Computed values

formula, space group, system, functional, remark, surface energy [J/m2]
CoFeMnPd(110) surface, "P4mm, No. 99", 7.7 Å film, HSE06 hybrid DFT, doubtful: it includes the strain energy of another functional's geometry, 1.28
NiSiW(001) surface, "Pnma, No. 62", 6.9 Å film, r2SCAN meta-GGA, -, 2.77
CN2Zr8(001) surface, "C2/m, No. 12", 4.9 Å film, HSE06 hybrid DFT, doubtful: it includes the strain energy of another functional's geometry, 1.64
Au2In7Sr3(100) surface, "C2/m, No. 12", 10.0 Å film, PET-MAD-S 1.6 (machine-learned potential), -, 0.63
U2SbN2, I4/mmm, "(101) surface, 7.3 Å film", DFT-LDA, -, 1.61
HfPtSi2, Pmn21, "(010) surface, 5.7 Å film", r²SCAN+rVV10, doubtful: it includes the strain energy of another functional's geometry, 1.74
NiScSn(100) surface, "Pnma, No. 62", 13.2 Å film, HSE12, doubtful: it includes the strain energy of another functional's geometry, 1.70
CoNi3Cu2, Pmn21, "(100) surface, 7.4 Å film", HSE06 hybrid DFT, doubtful: it includes the strain energy of another functional's geometry, 1.76